Simulation summary

gaseous TeMe(NEt2), name: (diethylamido)(methyl)tellurium; ωB97M-V//ωB97X-D3(BJ); Te 5p character of the excess-electron orbital in the fragmented anion 92 %; RMS radius of the excess-electron orbital in the fragmented anion 1.9 Å